DFT results

HSE06 ΔSCF gives a Si atom (bonded to 1 H at 1.45 Å and 3 O at 1.62 to 1.64 Å; 3.5 Å into the amorphous SiO2 from the interface) in a stack of SiO2 on (110) silicon (model 2) (remark: atoms' shifts narrowly missed their lab check; one small model of the interface; the frozen core made Si's shifts 12% too large in test molecules; includes this model's interface dipole) a ΔE_B(Si 2p) referenced to the average line position inside the silicon of 3.26 eV.